Simulation summary

r2SCAN+rVV10 gives a free-standing Hf₀.₅Zr₀.₅O₂ slab (parent phase: monoclinic P21/c, orientation: (011), cation layers: 5) (clean surfaces, Hf and Zr occupying alternate lattice planes) (remark: not checked against measurements) a cation Bader charge averaged over cation layer 1 (layer 1 at the face with the higher vacuum level) of 2.57 e, a cation Bader charge averaged over cation layer 2 (layer 1 at the face with the higher vacuum level) of 2.65 e, a cation Bader charge averaged over cation layer 3 (layer 1 at the face with the higher vacuum level) of 2.66 e, a cation Bader charge averaged over cation layer 4 (layer 1 at the face with the higher vacuum level) of 2.65 e and a cation Bader charge averaged over cation layer 5 (layer 1 at the face with the higher vacuum level) of 2.59 e.
r2SCAN+rVV10 predicts that a slab model of the orthorhombic Pca21 ZrO₂ (100) surface (free-standing, 6 cation layers) (top and bottom surfaces each with 1 NH replacing oxygen per 26 Å² cell, polar direction c) (remark: not checked against measurements) has a mean QTAIM charge of the cations in cation plane 1 from the surface (top and bottom averaged) of 2.56 e, a mean QTAIM charge of the cations in cation plane 2 from the surface (top and bottom averaged) of 2.67 e and a mean QTAIM charge of the cations in cation plane 3 from the surface (top and bottom averaged) of 2.68 e.
r2SCAN+rVV10 gives an isolated slab with 6 metal-atom layers built from bulk P42/nmc HfO₂ in the (001) orientation (indices for (a, b, c) = (3.6, 3.6, 5.2) Å, 1 H₂O(ads) per 25 Å² on each side) (remark: not checked against measurements; the film left that phase as it relaxed, and what it became depends on the search) a mean QTAIM charge of the cations in cation plane 1 from the surface (top and bottom averaged) of 2.64 e, a mean QTAIM charge of the cations in cation plane 2 from the surface (top and bottom averaged) of 2.66 e and a mean QTAIM charge of the cations in cation plane 3 from the surface (top and bottom averaged) of 2.66 e.
r2SCAN+rVV10 gives a freestanding TiO₂ thin film with (001) surfaces and 3 cation layers derived from the orthorhombic α-PbO₂-type structure (Pbcn) (bare slab, Miller indices for a 4.5 × 5.5 × 4.9 Å cell) (remark: not checked against measurements) a mean QTAIM charge of the cations in cation plane 1 from the surface (top and bottom averaged) of 2.29 e and a mean QTAIM charge of the cations in cation plane 2 from the surface (top and bottom averaged) of 2.35 e.